First-principles data

Crystal; Case; Method; Remark; Preferred charge state in the p-type limit (Fermi level at the GaAs VBM) [e]; Most stable defect charge when the Fermi energy is at the bottom of the GaAs conduction band [e]
As vacancy with added F near the Al2O3/Ga-terminated GaAs(001) interface; 1.7 Å deep in GaAs, from interface 1 at its cation-terminated top (001) face bordering Al2O3; HISS; "one site in one model; shallow levels aren't counted; includes a wider rearrangement of the stack; its depth differs with its charge"; 2; -2